| crystal | symmetry | case | functional | largest atomic spin magnetic moment [Bohr magnetons] |
|---|---|---|---|---|
| β-Si3N4 | - | C dopant on a N site (site 1 of 2), 1 out of 16 | vdW-DF-cx | 0.521 |
| Ti3VO8 | P1 | - | r2SCAN | 0.732 |